Simulation summary

With PET-OMat-S (machine-learned potential), we obtain for Pd2YGe2 in P4/nmm a lowest optical phonon at the zone centre (negative if imaginary) of 41.57 cm⁻¹. With TM, we obtain for BiAuPbSe3 in P2_1/m a density of states within about 0.4 eV of the Fermi level of 0.237 states/eV per atom. With PBEsol, we obtain for Ti2NbCo3 in Amm2 a density of states within about 0.2 eV of the Fermi level of 1.326 states/eV per atom, a spin polarisation near the Fermi level of -27.89 % and a largest spin moment on one atom of 1.096 μB. Calculations on C18H4Br4N4S4 in P-1 (at 2 GPa) with r2SCAN+SOC (remark: doubtful) yield a mean electron mass of 1.04 m_e. With r2SCAN, we obtain for Al2HgPo4 in I-4 a volume of 35.8 Å³/atom. Calculations on ZnIr4Ca2Ge3 in P-4m2 with PET-OMAD-S (machine-learned potential) yield an energy of formation of -0.58 eV/atom. With r2SCAN, we obtain for FeLaMg2Ba in P4/mmm (ε_biax = +2% in the (001) plane) a strain normal to the (001) plane of -0.749 %. Calculations on Cd2Mg4STe5 in P3m1 with PBEsol yield a calculated band gap of 0.00 eV.